First-principles data

An O atom (bonded to 1 In, 1 Ga and 1 Zn; 2.94 Å from the defect) at interstitial H (charge -1; as H on metal; nearest metals Zn at 1.7 Å, Ga at 1.8 Å, Ga at 3.0 Å, Zn at 3.3 Å and Ga at 3.3 Å) in a-InGaZnO4 (cooling rate 3 K/ps) was studied in HSE06 on r2SCAN geometries (remark: such values missed their lab check; a learned potential made the glass; usually not the lowest form at this charge; includes a lasting rearrangement of the glass), where its C_Q (e²qQ/h) of ¹⁷O equals 5.34 MHz.